{"formula": "silicon (100) surface (2×1) whose dimers each carry one hydrogen atom and one NH2 group, with all the groups on the same side of the row", "case": "surface Si atom (bonded to 2 Si, and to F and N of the adsorbate; 3.0 Å below the adsorbate-free surface's top heavy atom) beside reacted NF3 (split into N (on Si) and 3 × F (on Si)), surface concentration Γ = 0.85 nm⁻²", "xc": "HSE06 ΔSCF on r2SCAN+rVV10 geometries", "remark": "other products may be lower", "Si 2p3/2 binding energy (referenced to the vacuum level of the adsorbate-free surface, calibrated to one measured line) [eV]": 105.11, "ΔBE(Si 2p3/2) vs. the substrate peak [eV]": 1.75}
{"formula": "bare β-Si3N4(0001)", "case": "surface Si atom (bonded to 3 N, and to N of the adsorbate; 0.3 Å below the adsorbate-free surface's top heavy atom; one of 3 alike) beside intact adsorbed Ti(NMe2)4, coverage 0.67 per nm²", "xc": "r2SCAN ΔSCF on r2SCAN+rVV10 geometries", "remark": "its lab check passed, but had no case like this; the surface is metastable, as it has a lower form; at best metastable, as a reacted form is lower", "Si 2p3/2 binding energy (referenced to the vacuum level of the adsorbate-free surface, calibrated to one measured line) [eV]": 106.79, "ΔBE(Si 2p3/2) vs. the substrate peak [eV]": -0.02, "initial-state term of ΔEB(Si 2p3/2) relative to the substrate line [eV]": 0.09, "Si 2p3/2 core-level shift from the substrate line (final-state part only) [eV]": -0.11}